Simulation summary

Sc6CoNi2 (space group Immm)
functional: DFT (r2SCAN)
cell volume per atom: 18.7 Å^3/atom

(110) orthorhombic OsSi2 surface (space group Cmce)
functional: DFT (r2SCAN)
specific surface energy: 1.68 J/m2

α-TeO2 (space group P41212), no spin
functional: DFT (r2SCAN)
mass density: 5.86 g/cm3
cohesive energy per atom: 3.71 eV/atom
expt.: TeO2 (P41212): cohesive energy = 241.8 kcal/mol; TeO2 (paratellurite, P41212): density = 5.99 g/cm³ (298 K)

rhombohedral AgCSO3F3 (space group R-3)
functional: r2SCAN+rVV10
layer exfoliation energy: 9.3 meV Å⁻²

(02-21) rhombohedral In(OH)3 surface (space group R-3)
functional: DFT (r2SCAN)
valence band maximum below the vacuum level: 6.29 eV

trigonal CaMn2F6 (space group P-31m)
functional: DFT (r2SCAN)
bulk elastic modulus: 76 GPa

(110) triclinic Pb5Hf5O14 surface (space group P1)
functional: r2SCAN+U+rVV10
remark: may be polar
specific surface energy: 1.08 J/m2

(40-41) rhombohedral Mn4Co3 surface (space group R-3)
functional: DFT (r2SCAN)
specific surface energy: 2.39 J/m2

(112) monoclinic Ca3MoO6 surface (space group P21/c)
functional: DFT (r2SCAN)
specific surface energy: 1.03 J/m2

tetragonal Li4Ag4Au (space group I4/mmm)
functional: DFT (r2SCAN)
mass density: 7.56 g/cm3
energy relative to competing phases: 8 meV/atom
cohesive energy per atom: 2.60 eV/atom
DOS at E_F: 0.20 per eV per atom

Fe7Ni2 (space group P-3m1), (11-21) surface
functional: DFT (r2SCAN)
specific surface energy: 2.58 J/m2

tetragonal BaZnSbF (space group P4/nmm)
functional: hybrid DFT (HSE06)
calculated direct band gap: 0.10 eV
calculated band-gap energy (incl. SOC): 0.00 eV

Ir
functional: RPA on RPBE's orbitals, for r2SCAN+rVV10's lowest face
γ_RPA: 2.87 J/m2

Rb2NiO2 (space group I4/mmm), (110) surface
functional: DFT (r2SCAN)
remark: on (110), C next to Ni, H to O
E_FS(CH4 dissociation, adjacent fragments, r²SCAN): 0.64 eV

(10-12) apatite-type Ba5(PO4)3Cl surface
functional: DFT (r2SCAN)
specific surface energy: 0.61 J/m2

SrZr3O (space group Cmcm)
functional: DFT (r2SCAN)
mass density: 5.15 g/cm3
energy relative to competing phases: 257 meV/atom
cohesive energy per atom: 5.30 eV/atom
DOS at E_F: 0.48 per eV per atom

rock-salt LaP (space group Fm-3m)
functional: RPA on RPBE's orbitals, for r2SCAN+rVV10's lowest face
γ_RPA: 0.81 J/m2

monoclinic MgZn2Te3 (space group Cc)
functional: hybrid DFT (HSE06)
calculated direct band gap: 2.53 eV
calculated band-gap energy (incl. SOC): 2.23 eV

monoclinic Zr3SnO8 (space group P2)
functional: DFT (r2SCAN)
r2SCAN electronic dielectric constant: 4.56

wurtzite ZnS (space group P63mc)
functional: r2SCAN+rVV10
ΔH_f: -0.97 eV/atom
expt.: ZnS (F-43m): formation enthalpy = -205.98 kJ/mol (298 K, more stable of two crystalline forms)

hexagonal GeSb2Te4 (space group R-3m)
functional: the study of doping limits (r2SCAN+rVV10, against HSE06's band edges)
n-type Fermi-level limit below E_C: 0.48 eV
p-type doping limit above the VBM: -0.02 eV

monoclinic InV3O9 (space group C2/c)
functional: derived from a search for surface states (r2SCAN)
remark: may differ on a face or cut of like energy; a learned potential puts a cut that couldn't be used 0.12 J/m² lower
surface-to-bulk band gap ratio (semilocal DFT): 82 %

monoclinic Cu2CdSnTe3S (space group Cm)
functional: hybrid DFT (HSE06)
valence band complexity factor N_v*K* from HSE06: 0.9
smallest eigenvalue of the HSE06 hole effective mass tensor: 0.30 m_e
HSE06 hole effective mass along the heaviest direction: 1.24 m_e
smallest HSE06 direct gap between the top two valence bands near the band edge: 0.06 eV
assured HSE06 complexity factor for holes: 0.9
assured valence-band density of states effective mass at the HSE06 level: 0.46 m_e

tetragonal Ce2MgSi2 (space group P4/mbm)
functional: DFT (r2SCAN)
remark: the magnetic order is undecided
magnetic moment per atom: 0.40 μB/atom

monoclinic PbHg2I6 (space group C2/c)
functional: r2SCAN+rVV10
G-modulus: 6 GPa
Young's modulus (Y): 16 GPa

(112) tetragonal Mg4Hg11CrS16 surface (space group I-42m)
functional: r2SCAN+rVV10
specific surface energy: 0.56 J/m2

tetragonal ordered Mg0.25Hg0.5Cd0.25Se (space group I-42m)
functional: a search for surface states (r2SCAN+rVV10)
calculated energy depth to which empty surface states extend into the bandgap: 0.00 eV
calculated in-gap extent of occupied surface states above the bulk VBM: 0.00 eV
calculated total in-gap energy width of surface states: 0.00 eV

Sr2PtZn3 (space group Fmmm)
functional: DFT (r2SCAN)
mass density: 6.49 g/cm3
energy relative to competing phases: 23 meV/atom
cohesive energy per atom: 2.77 eV/atom
DOS at E_F: 0.45 per eV per atom

monoclinic Ti2Nb5Mo4 (space group C2/m)
functional: DFT (r2SCAN)
mass density: 8.49 g/cm3
energy relative to competing phases: 31 meV/atom
cohesive energy per atom: 5.90 eV/atom
DOS at E_F: 1.08 per eV per atom

Au
functional: DFT (r2SCAN)
mass density: 18.64 g/cm3
energy relative to competing phases: 4 meV/atom
cohesive energy per atom: 3.39 eV/atom
DOS at E_F: 0.27 per eV per atom
expt.: density = 19.3 g/cm³ (native gold), cohesive energy = 3.81 eV per atom (fcc)

tetragonal CdBeSe2 (space group I-42d)
functional: DFT (r2SCAN)
mass density: 5.23 g/cm3
energy relative to competing phases: 29 meV/atom
cohesive energy per atom: 3.30 eV/atom

calcioaravaipaite (Ca2PbAlF9)
functional: DFT (r2SCAN)
G-modulus: 32 GPa
Young's modulus (Y): 82 GPa